Computed values

Within SCAN+rVV10, Cu2CaSi (10-10) in R-3m, no. 166 (7.1 Å film) is found to have a N(E) within ~0.2 eV of EF of 0.272 states/eV per atom.

The (101) surface of Nb4WSi3 in I4/mcm (11.2 Å film) was studied in HISS, where its N(E) within ~0.2 eV of EF equals 0.338 states/eV per atom.

Within HSE06, Ta2Ti3C4 (001) in C2/m, no. 12 (19.6 Å film) is found to have a N(E) within ~0.2 eV of EF of 0.315 states/eV per atom.

The (001) surface of RhGe in Pnma (9.7 Å film) was studied in r2SCAN, where its N(E) within ~0.2 eV of EF equals 0.513 states/eV per atom.

Al3CuMg3Ge2 (10-10) in P-62m, no. 189 (11.6 Å film) was studied in r²SCAN+D3(BJ), where its N(E) within ~0.2 eV of EF equals 0.245 states/eV per atom.

Within LDA, Cu4BaP2 (110) in C2/m, no. 12 (3.8 Å film) is found to have a N(E) within ~0.2 eV of EF of 0.242 states/eV per atom.

PtRh2 (0001) in P-3m1, no. 164 (19.9 Å film) was studied in TM, where its N(E) within ~0.2 eV of EF equals 1.673 states/eV per atom.

Sn2CuPdLa (010) in P21/m, no. 11 (6.7 Å film) was studied in AM05, where its N(E) within ~0.2 eV of EF equals 0.792 states/eV per atom.